Calculated properties

Task: estimate the optB88-vdW//rev-vdW-DF2 result for the reaction hfac* + H2O2* → Hhfac* + OOH* on Cu(111) (Hhfac: hexafluoroacetylacetone (enol), hfac: hexafluoroacetylacetonate) (remark: not checked against measurements).
Answer: reaction energy at infinite separation of the adsorbed species 0.00 eV

Task: estimate the RPBE//rev-vdW-DF2 result for the elementary step CH2C(C)NH2* → CHC(C)NH2* + H* at the Co/Si-terminated (110) surface of CoSi2 (remark: not checked against measurements).
Answer: reaction energy at infinite separation of the adsorbed species -0.09 eV

Q: What does RPBE//rev-vdW-DF2 give for the reaction HCl* + O* → OH* + Cl* on Al/Cu-terminated θ-CuAl2(101) (remark: not checked against measurements)?
A: The reaction energy at infinite separation of the adsorbed species is -1.07 eV.

Task: estimate the optB88-vdW//rev-vdW-DF2 result for bond scission N2O* → NO* + N* on Mo(110) bearing 1.1 coadsorbed toluene per nm² (lateral cell area: 1.75 nm²) (remark: not checked against measurements; an adsorbed state may be short-lived; it may split as it lands).
Answer: reaction energy at infinite separation of the adsorbed species -2.71 eV